First-principles data

Ca$_3$Zn$_4$ (Immm), (010) surface plane, 11.1 Å film
functional: DFT-r2SCAN
surface energy σ: 0.86 J/m^2

Ba2AuO4 (I4/mmm), (001) surface, 12.9 Å film
functional: DFT-PBEsol
surface energy σ: 0.53 J/m^2

NaAuSe2 (P21/c), (010) surface, 8.4 Å film
functional: DFT-HSE06
surface energy σ: 0.65 J/m^2

Fe$_4$Co$_3$ (I4/mmm), (100) surface plane, 5.6 Å film
functional: DFT-r2SCAN
surface energy σ: 2.87 J/m^2

Co$_5$Pd (P$\bar{3}$m1), (11$\bar{2}$0) surface plane, 7.6 Å film
functional: DFT-HSE06
remark: doubtful: it includes the strain energy of another functional's geometry
surface energy σ: 1.72 J/m^2

W$_2$CoNi (C2/m), (010) surface plane, 8.3 Å film
functional: MACE-MPA-0 (machine-learned potential)
surface energy σ: 2.57 J/m^2

TiTaB3 (Cmcm), (001) surface, 6.1 Å film
functional: MACE-MPA-0 (machine-learned potential)
surface energy σ: 3.51 J/m^2

Al$_2$Ge$_2$O$_7$ (C2/c), (001) surface plane, 4.6 Å film
functional: MACE-MPA-0 (machine-learned potential)
surface energy σ: 1.33 J/m^2

HfMoN$_2$ (Pnma), (010) surface plane, 4.5 Å film
functional: rev-vdW-DF2
remark: doubtful: it includes the strain energy of another functional's geometry
surface energy σ: 2.67 J/m^2

CaLaCo$_4$P$_4$ (P4/mmm), (101) surface plane, 10.6 Å film
functional: SevenNet-0 (machine-learned potential)
surface energy σ: 0.84 J/m^2

ErTiGe (P4/nmm), (001) surface plane, 7.6 Å film
functional: optPBE-vdW
remark: doubtful
surface energy σ: 0.61 J/m^2

Rh$_4$Co (R$\bar{3}$m), (10$\bar{1}$1) surface plane, 9.2 Å film
functional: DFT-r2SCAN
remark: doubtful
surface energy σ: 2.48 J/m^2